Computed values

r²SCAN+rVV10 gives the (102) surface of Mg3ZnN2F2 (Imm2) a surface formation energy of 1.15 J/m2.
r²SCAN gives the (320) surface of Ca-Au-Pb compound Ca5Au2Pb4 (Pbam) a surface formation energy of 0.72 J/m2.
r²SCAN predicts that the (11-22) surface of Sc3Fe5Co (P-3m1) has a surface formation energy of 2.21 J/m2.
r²SCAN gives a S2 Sc3 Se1(103) slab (Immm) a surface formation energy of 0.53 J/m2.
r²SCAN predicts that the (110) surface of zirconium telluride (Zr5Te4) (I4/m) has a surface formation energy of 0.49 J/m2.
r²SCAN gives the (01-12) surface of Sc-Nb-Fe-Ni compound ScNbFe3Ni (R3m) a surface formation energy of 2.28 J/m2.
r²SCAN predicts that the (10-13) surface of lanthanum nickel antimonide (LaNiSb) (P63/mmc) (no spin) has a surface formation energy of 0.99 J/m2.
r²SCAN+rVV10 predicts that the (01-11) surface of Zr2N2Te (P-3m1) has a surface formation energy of 0.99 J/m2.
r²SCAN gives the (121) surface of Y-Sn compound YSn4 (I4/m) a surface formation energy of 0.58 J/m2.
r²SCAN+rVV10 gives an Al1 As1 O3(0001) slab (P6322) a surface formation energy of 0.13 J/m2.
r²SCAN predicts that the (210) surface of hafnium nickel germanide (HfNiGe) (Pnma) (no spin) has a surface formation energy of 1.87 J/m2.
r²SCAN predicts that a C14 MgIr2(11-22) slab has a surface formation energy of 2.04 J/m2.
r²SCAN predicts that the (10-12) surface of scandium tungsten nitride (ScW3N6) (P63/mcm) has a surface formation energy of 1.22 J/m2.
r²SCAN predicts that a Ba1 O5 Si2(11-1) slab (P21/c) has a surface formation energy of 0.87 J/m2.
DFT-LDA gives the (111) surface of Y-Pd-Pt compound YPdPt2 (P4/mmm) a surface formation energy of 1.90 J/m2.
r²SCAN gives an Al2 As1 P1(11-20) slab (P3m1) a surface formation energy of 0.84 J/m2.
r²SCAN gives the (01-1) surface of Y6CdTcSi8O28 (P1) (remark: may be polar) a surface formation energy of 1.22 J/m2.
r²SCAN gives the (0001) surface of silver hafnium titanium selenide (AgHfTi2Se6) (P-31m) a surface formation energy of 0.27 J/m2.
r²SCAN predicts that the (001) surface of tantalum tungsten germanide (Ta4WGe3) (I4/mcm) has a surface formation energy of 2.05 J/m2.
r²SCAN gives the (10-10) surface of sodium tungsten nitride (Na6WN4) (P63mc) a surface formation energy of 0.52 J/m2.
r²SCAN predicts that the (001) surface of thorium hafnium nitride (ThHf2N4) (Cmcm) has a surface formation energy of 1.69 J/m2.
r²SCAN predicts that the (111) surface of MoFeSn (F-43m) (no spin) (remark: may be polar) has a surface formation energy of 2.24 J/m2.
r²SCAN+rVV10 predicts that a F2 O2 S1(311) slab (Fmm2) has a surface formation energy of 0.13 J/m2.
GGA-PBEsol gives a C1 N2 Ta6(21-31) slab (P-31m) a surface formation energy of 3.18 J/m2.
r²SCAN gives the (10-11) surface of magnesium zirconium arsenide (MgZrAs2) (P63mc) a surface formation energy of 0.89 J/m2.
r²SCAN gives the (011) surface of barium indium oxide (BaIn2O4) (P21/c) a surface formation energy of 1.04 J/m2.
r²SCAN+rVV10 gives the (210) surface of chromium manganese silicide (CrMnSi2) (P21) a surface formation energy of 2.30 J/m2.
r²SCAN+rVV10 predicts that the (0001) surface of NaGeP (P63mc) (remark: may be polar) has a surface formation energy of 1.02 J/m2.
r²SCAN+rVV10 gives a H1 Na3 O1 Te1(21-31) slab (R3m) (remark: may be polar) a surface formation energy of 0.50 J/m2.
r²SCAN+rVV10 predicts that the (102) surface of scandium zirconium nitride (Sc5ZrN4) (P2/m) has a surface formation energy of 1.81 J/m2.
r²SCAN predicts that the (132) surface of Mn-Fe-Al compound MnFe5Al6 (Cmmm) has a surface formation energy of 1.67 J/m2.
r²SCAN gives the (001) surface of Nb-Bi compound Nb3Bi (P4/nmm) a surface formation energy of 0.11 J/m2.